Simulation summary

| compound | symmetry | case | functional | smallest in absolute value of the three ⁹Be principal hyperfine couplings [MHz] | principal ⁹Be hyperfine coupling of middle magnitude [MHz] | ⁹Be hyperfine tensor principal value of greatest absolute size [MHz] |
|---|---|---|---|---|---|---|
| wurtzite GaN | #186 | Be_Ga–As_N complex, charge 0, spin 1/2, about Cs symmetry, nucleus: Be with 3 N at 1.73 Å and 1 As at 2.28 Å, part of the defect, 2.28 Å from the atom with the most spin | hybrid DFT (HSE06) | -0.01 | 4.69 | 4.72 |